First-principles data

crystal  case  method  remark  result
α-cristobalite SiO2(101) with 4.9 single silanols per nm²  reaction O-AlMeCl* + N2O → O-AlCl(OMe)* + N2 (oxidant's insertion; following O-H* + AlMe2Cl → O-AlMeCl* + CH4; the grafted Al is bonded to one O and one OH of the surface), 1.63 nm² cell  rev-vdW-DF2//r²SCAN+rVV10  not checked against measurements  adsorption energy prior to reaction (negative values indicate binding) -0.23 eV; net energy change from isolated reactants to isolated products -3.16 eV; ΔE_rxn from separated reactants to products still adsorbed on the surface -3.28 eV; volatile by-product desorption energy 0.12 eV
transition state of the gas-phase protolysis Al(N(CH3)2)3 + N2H4 → Al(N(CH3)2)2(NH2NH) + HN(CH3)2  via the spin-singlet route  ωB97X-D3(BJ)  -  length of the developing hydrogen–nitrogen bond 1.35 Å; Mayer bond order of the forming H-N bond 0.39
bilayer of H-WSeTe (Se-W-Te from the bottom) on H-WSeTe (Te-W-Se from the bottom) sliding from AbA BcB to AbA CaC stacking  stacking listed bottom to top, anions in uppercase  HSE06-D3(BJ) on r²SCAN+rVV10 geometries  not checked against measurements  electrostatic potential step change (top − bottom, in vacuum) 123.3 mV; reversible 2D polarisation P_⊥ (half the absolute change in perpendicular dipole moment per unit area) 0.546 pC/m
gaseous Mo(SiMe3)F5  name: pentafluoro(trimethylsilyl)molybdenum  G0W0@ωB97X-D3(BJ)//ωB97X-D3(BJ)  not checked against measurements  electron binding energy of occupied level 13, numbered downward from the highest with degenerate levels taken together 17.1 eV; electron binding energy of occupied level 14, numbered downward from the highest with degenerate levels taken together 17.4 eV; electron binding energy of occupied level 15, numbered downward from the highest with degenerate levels taken together 17.5 eV; electron binding energy of occupied level 16, numbered downward from the highest with degenerate levels taken together 22.8 eV; electron binding energy of occupied level 17, numbered downward from the highest with degenerate levels taken together 23.8 eV; electron binding energy of occupied level 18, numbered downward from the highest with degenerate levels taken together 35.7 eV
monoclinic gallia  Rh_{Ga} center, charge +2, spin 1, on the Ga site with 6 O at a mean 2.00 Å, about Cs symmetry, nucleus: Rh with 6 O at 1.91 to 2.01 Å, part of the defect and with the most spin  DD-PBE0 on HSE06 geometries  transition-metal guests' couplings missed their lab check; the orbital term is left out, and may be large  ¹⁰³Rh isotropic hyperfine coupling constant A_iso 37.7 MHz; anisotropic ¹⁰³Rh hyperfine constant b (A∥ = a + 2b) -10.2 MHz
a parallel bilayer of CdBr2 in AbC AbC stacking  sites lettered from the bottom, anions in capitals  HSE06 on r²SCAN+rVV10 geometries  not checked against measurements  calculated bandgap 4.31 eV
amorphous-phase In₂O₃  In atom (bonded to 4 O and 1 H; to 5 O without the defect; 2.39 Å from the defect) at an O vacancy holding two H (charge +2; as one H on metal and a hydroxyl; the missing O was bonded to 4 In; nearest metals In at 2.0 Å, In at 2.3 Å, In at 2.4 Å, In at 2.9 Å and In at 4.0 Å)  DFT (r2SCAN)  not checked against measurements; a learned potential made the glass; without the cell's charged background, about 0.2 eV higher per unit of positive charge; with the core hole its sign may differ  initial-state In 1s core-level binding energy shift relative to the In average in the defect-free film 0.39 eV; initial-state In 1s core-level binding energy shift relative to the same atom in the defect-free structure 0.51 eV
Ru(0001) with 0.25 ML of O in hcp hollows, (2×2)  band of the C-H stretch of CH3 bonded to three Ru (the higher in wavenumber of 2 such; one mode per cell) at the reacting site after the step AlMe3 → AlMe2* + Me*, simulation cell of 1.0 nm²  DFT (PBEsol)  not checked against measurements; the product may have lower forms  per-cell infrared absorption intensity for light polarized normal to the surface 0.0 km/mol
C substituting for O, with H added, near the a-HfO₂/a-InGa₃Zn₂O₈ interface  at a depth of 1.9 Å in amorphous InGa₃Zn₂O₈ from interface 1  HISS  one site in one model; includes a wider rearrangement of the stack; a lower state of another sort isn't counted; its depth differs with its charge; not checked against measurements  dissociation energy for release of a free H atom, defect charge q = +3 in both initial and final states 2.57 eV
the gas-phase reaction Ni(CO)3(PH3) → Ni(CO)2(PH3) + CO  -  ωB97M-V//PBE0-D3(BJ)  this method missed its lab check; unsure, as CCSD(T) disagrees  ΔG_rxn at 500 K and 1 bar 23 kJ mol⁻¹; ΔG_rxn at 700 K and 1 bar -10 kJ mol⁻¹
non-polar orthorhombic (Pbcn) Hf0.5Zr0.5O2 with Ba on 6.25% of the cation sites and W on 6.25% of the cation sites  stress-free, one quasi-random Hf14Zr14Ba2W2O64 cell  DFT (PBEsol)  not checked against measurements  shortest pseudocubic lattice parameter 5.008 Å; intermediate axis length of the pseudocubic unit cell 5.164 Å; longest edge of the pseudocubic cell 5.638 Å
monoclinic hafnium dioxide  Si_{Hf}-Nb_{Hf}, charge -1, spin 1, about C1 symmetry, nucleus: O with 3 Hf at 2.11 to 2.24 Å and 1 Nb at 2.22 Å, 2.22 Å from the atom with the most spin  hybrid DFT (HSE06)  -  smallest-magnitude principal value of the ¹⁷O hyperfine tensor -0.10 MHz; intermediate-magnitude principal value of the ¹⁷O hyperfine tensor -2.10 MHz; largest-magnitude principal value of the ¹⁷O hyperfine tensor 4.03 MHz; core-polarization contribution to the ¹⁷O isotropic hyperfine coupling constant 1.44 MHz